Computed values

ZnInGaO4 (R3m), Pb on Ga's site, ordered model, charge +1
functional: r2SCAN
Pb off-centering distance d_off: 0.03 Å